DFT results

monoclinic CdMnOF2 (Cc) by a learned potential, at 300 K with vibrations, on a structure that the potential relaxed and DFT didn't -> volume at 300 K from a machine-learned potential including vibrational effects 13.65 Å³ per atom